Computed values

optPBE-vdW gives Bi3InSe6 (R-3m) (ordered, space group R-3m, 0% unlike pairs) (remark: doubtful: it includes the strain energy of another functional's geometry) an energy relative to the R3m order of 4.488 meV/atom.
RPA@r2SCAN predicts that HgZnSe2 (P-4m2) (Pm order with 67% unlike pairs) has an energy relative to the R3m order of -14.51 meV/atom.
LDA predicts that Ca3Ni7SiGe (R-3m) (ordered, space group R-3m, 100% unlike pairs) (remark: doubtful: it includes the strain energy of another functional's geometry) has an energy relative to the R3m order of 0.109 meV/atom.
HSE06 gives Cs2K2CdAsP (R-3m) (ordered, space group R-3m, 100% unlike pairs) an energy relative to the R3m order of -0.064 meV/atom.
OFR2 gives AgInSe2 (P1) (remark: doubtful: it includes the strain energy of another functional's geometry) an energy relative to the R3m order of -26.65 meV/atom.
HSE06 predicts that RaSrSTe (P21/m) (Pm order with 50% unlike pairs) has an energy relative to the R3m order of -2.551 meV/atom.
r2SCAN+rVV10 predicts that ordered Mo0.75W0.25Se2 (Pm) (remark: doubtful: it includes the strain energy of another functional's geometry) has an energy relative to the R3m order of 0.524 meV/atom.
HSE06 gives PbGe3Te4 (Cm) an energy relative to the R3m order of -13.43 meV/atom.
HSE06 gives Ag3NbSeTe3 (Ima2) (Cm order with 42% unlike pairs) an energy relative to the R3m order of 2.984 meV/atom.
LDA gives SrLaAsSe (C2) (remark: doubtful: it includes the strain energy of another functional's geometry) an energy relative to the R3m order of 5.991 meV/atom.
HSE06 predicts that Rb3NbSe3Te (Cmc2_1) (ordered, space group Cm, 40% unlike pairs) has an energy relative to the R3m order of -0.768 meV/atom.
PET-MAD-S 1.6 (machine-learned potential) predicts that WHf3S4Se4 (Cm) (Cm order with 50% unlike pairs) (remark: doubtful: a label or description may not fit the structure that was computed) has an energy relative to the R3m order of 0.955 meV/atom.